{"formula": "tetragonal ordered CsBa0.5Sr0.5Cl3", "sg": "P4/m, no. 83", "xc": "HSE06 hybrid DFT", "formation energy [eV/atom]": -2.5}
{"formula": "orthorhombic NbRu", "sg": "Pmmn, no. 59", "xc": "DFT (PBEsol)", "formation energy [eV/atom]": 0.1}
{"formula": "Co3Ge2", "sg": "R-3m", "xc": "r2SCAN meta-GGA", "formation energy [eV/atom]": 0.0}
{"formula": "Co3GeAl2", "sg": "P4/mmm", "xc": "HSE06 hybrid DFT", "formation energy [eV/atom]": -0.3}